Computed values

crystal & symmetry & case & theory & remark & result \\
\hline
cubic ordered LaIn$_{0.5}$Ga$_{0.5}$ & Fm$\bar{3}$m, cubic & (110)-oriented surface, 8.1 Å film & r²SCAN & - & electronic density of states near the Fermi level (within about 0.2 eV) 1.155 states/eV per atom \\
hexagonal La$_5$ZnPb$_3$ & P6$_3$/mcm, hexagonal & neutral Pb-on-Zn antisite defect, 36-atom cell & r²SCAN & - & average outward displacement of the defect's nearest neighbors 0.017 Å; largest atomic shift in the host crystal 0.053 Å \\
Cs2UBr6 & Fm-3m & (111) surface, 12.7 Å film & HISS & doubtful & calculated bandgap energy 4.4 eV \\
UV2O6 & P-31m & (11-20) surface, 4.9 Å film & PBEsol+SOC & doubtful & electronic density of states near the Fermi level (within about 0.2 eV) 0.689 states/eV per atom \\